Computed values

| Compound | Case | Functional | Remark | Most stable charge state [e] |
|---|---|---|---|---|
| interstitial Mg in amorphous AlN | midgap Fermi level | PBEsol on r2SCAN geometries | not checked against measurements; a learned potential made the glass | 2 |